DFT results

chalcopyrite-type CuPN2 by r2SCAN+rVV10 → shear modulus 108 GPa, Young's modulus 280 GPa
SrAu2S2 (space group I4_1/amd) by r2SCAN (remark: with most of the surface rearranged) → elongation of the equilibrium shape 1, flatness of the equilibrium shape 1.31, share of the equilibrium shape on its main form of face 58 %, mean surface energy of the equilibrium shape 0.48 J/m², formation energy of a 5 nm particle -0.954 eV per atom, sphericity of the equilibrium shape 0.90
Ta5Rh (space group C2/m), interstitial N by r2SCAN → binding energy of one added N atom 2.11 eV, volume that one added N atom takes up 7.3 Å³, change of the cell's net moment with one N atom added 0.00 μB
aluminate sodalite Ca4Al6O12S by r2SCAN → calculated band gap 4.26 eV
SbAsSe3 (space group Pnma) by HSE06 → calculated band gap 0.92 eV
Ni4Pt5 (space group I4/mmm) by r2SCAN → density 16.48 g/cm³, energy above competing phases 52 meV/atom, cohesive energy 5.30 eV/atom, states at Fermi level 0.67 per eV per atom
ScIn2 (space group Cmmm), (151)-oriented surface by r2SCAN → surface energy 0.97 J/m²
CeIn2Bi (space group P4/mmm), (001)-oriented surface by r2SCAN → surface energy 0.61 J/m²
RaSrO2 (space group R-3m) by HSE06 → calculated band gap 3.84 eV
Zn2SiO4 (space group Pbca), Ru on Si's site by the study of a defect (r2SCAN, against HSE06's band edges) → defect's formation energy in mid-gap, under the growth that favours it 2.47 eV
Co7Pt (space group Fm-3m), (111)-oriented surface by r2SCAN → surface energy 2.12 J/m²
UVC2 (space group Pnma), (102)-oriented surface by r2SCAN → surface energy 2.51 J/m²
Ca2Pd3 (space group Cmce), (021)-oriented surface by r2SCAN → work function 2.48 eV
YCu2ScTe4 (space group P2/m) by r2SCAN+rVV10 → calculated band gap 0.32 eV
AgMg2GaS4 (space group Pmn2_1), elements: metals by r2SCAN → energy of the cheapest swap of two unlike atoms 0.43 eV
YRu2Ge2 (space group I4/mmm), (001)-oriented surface by r2SCAN → work function 2.61 eV